Computed values

Ca3Ni8Pt (space group R-3m), strontium atom occupying a calcium lattice site (20-fold site), 1 in 9 / SOGGA (remark: doubtful: it includes the strain energy of another functional's geometry) / substitution energy: 0.53 eV
wurtzite MgTe, indium atom occupying a magnesium lattice site, 1 in 18 / r²SCAN / substitution energy: 2.11 eV
chalcopyrite AgGaSe2, molybdenum atom occupying a gallium lattice site, 1 in 10 / r2SCAN+D3(BJ)-ATM / substitution energy: 2.34 eV
lautite (CuAsS) (space group Pnma), Mn substituting for Cu, 1 in 8 / MACE-MPA-0 (machine-learned potential) / substitution energy: 0.01 eV
CuKSe3Zr (space group Cmcm), arsenic atom occupying a selenium lattice site (3-fold site), 1 in 18 / r²SCAN / substitution energy: 1.92 eV
Hf3S2Se6Zr (space group P3m1), bromine atom occupying a sulfur lattice site (site 1 of 2), 1 in 8 / r2SCAN+D3(BJ) / substitution energy: 0.54 eV
Al3InN7Sc3 (space group Cm), zirconium atom occupying a scandium lattice site (site 3 of 3), 1 in 9 / GGA-PBEsol / substitution energy: 1.07 eV
Mo5W3 (space group Pmm2), niobium atom occupying a molybdenum lattice site (site 3 of 5), 1 in 20 / SOGGA (remark: doubtful: it includes the strain energy of another functional's geometry) / substitution energy: -0.36 eV
CoF6Pt (space group R-3), chromium atom occupying a cobalt lattice site, 1 in 4 / HSE (remark: doubtful: it includes the strain energy of another functional's geometry) / substitution energy: -0.62 eV
C2Hf2NTi (space group P3m1), phosphorus atom occupying a carbon lattice site (next to 3 Hf and 3 Ti), 1 in 8 / r2SCAN-L (remark: doubtful: it includes the strain energy of another functional's geometry) / substitution energy: 1.10 eV
Au3Ni3Te8 (space group R-3m), bismuth atom occupying a gold lattice site (6-fold site), 1 in 6 / optB86b-vdW (remark: doubtful: it includes the strain energy of another functional's geometry) / substitution energy: 0.31 eV
As7Ga8P (space group P2), cadmium atom occupying a gallium lattice site (site 3 of 4), 1 in 16 / PET-OMat-S+D3(BJ) (machine-learned potential) / substitution energy: 0.89 eV
HfS4V (space group P-3m1), bismuth atom occupying a hafnium lattice site, 1 in 6 / OFR2 (remark: doubtful: it includes the strain energy of another functional's geometry) / substitution energy: 5.65 eV
MoTa2Zn (space group P4/mmm), gallium atom occupying a zinc lattice site, 1 in 8 / r²SCAN / substitution energy: -0.55 eV
LuO6ScY2 (space group P-6m2), chlorine atom occupying an oxygen lattice site (next to 3 Lu), 1 in 18 / GAM (remark: doubtful: it includes the strain energy of another functional's geometry) / substitution energy: 5.94 eV
A15 Ta3Au (space group Pm-3n), Hf substituting for Ta, 1 in 24 / HSE (remark: doubtful: it includes the strain energy of another functional's geometry) / substitution energy: -0.31 eV
VNi2Si3 (space group P-4m2), Ti substituting for V, 1 in 4 / GGA-PBEsol / substitution energy: -1.06 eV
Nb5Si3 (space group P63/mcm), As substituting for Si, 1 in 12 / GGA-PBEsol / substitution energy: 0.05 eV
HgMg3Te4 (space group P-43m), phosphorus atom occupying a tellurium lattice site, 1 in 16 / GGA-PBEsol / substitution energy: 1.71 eV
rutile O2V, tin atom occupying a vanadium lattice site, 1 in 8 / MS-B86bl (remark: doubtful: it includes the strain energy of another functional's geometry) / substitution energy: 2.73 eV
L12 Cu3Pt, niobium atom occupying a platinum lattice site, 1 in 8 / r2SCAN+rVV10 / substitution energy: 1.51 eV
AsGe2Pd6 (space group P31m), aluminum atom occupying a germanium lattice site, 1 in 12 / r2SCAN+rVV10 (remark: doubtful: it includes the strain energy of another functional's geometry) / substitution energy: -1.09 eV
Nb2Mo3N5 (space group P-6m2), S substituting for N (site 3 of 3), 1 in 20 / GGA-PBEsol / substitution energy: 1.26 eV
Ti3Pd5 (space group P4/mmm), Y substituting for Pd (next to 5 Pd and 5 Ti), 1 in 20 / r²SCAN / substitution energy: 1.49 eV
bridgmanite (MgO3Si), copper atom occupying a magnesium lattice site, 1 in 8 / PET-OMat-S (machine-learned potential) / substitution energy: 5.28 eV
Ag3Al4GaLa2 (space group P-4m2), germanium atom occupying a gallium lattice site, 1 in 4 / HSE / substitution energy: 0.04 eV
Ru6CoAg (space group P4/mmm), Cd substituting for Ag, 1 in 4 / GGA-PBEsol / substitution energy: -0.08 eV
Mg5Si3 (space group I4/mcm), Ag substituting for Mg (5-fold site), 1 in 40 / GGA-PBEsol / substitution energy: 0.58 eV
Hf2IrAl3 (space group P63/mmc), Pt substituting for Ir, 1 in 6 / vdW-DF (remark: doubtful: it includes the strain energy of another functional's geometry) / substitution energy: -0.08 eV
Nb3Mo3CN5 (space group P3m1), B substituting for C, 1 in 4 / HSE / substitution energy: 0.02 eV
HfLa3Sb5 (space group P6_3/mcm), calcium atom occupying a lanthanum lattice site, 1 in 12 / GGA-PBEsol / substitution energy: 0.86 eV
Cr3Mn3Te8 (space group R-3m), Fe substituting for Mn (6-fold site), 1 in 6 / PET-OMat-S (machine-learned potential) / substitution energy: 0.82 eV